We ran LAK on r2SCAN geometries on an O atom (bonded to 1 In and 3 Zn at 1.95 to 2.20 Å) in amorphous In-Ga-Zn-O (In:Ga:Zn = 2:1:2) (defect-free, quenched sample 7) (remark: such values missed their lab check; a learned potential made the glass; the sign means little, as η is near 1) and found that its quadrupole coupling C_Q of ¹⁷O is 2.45 MHz.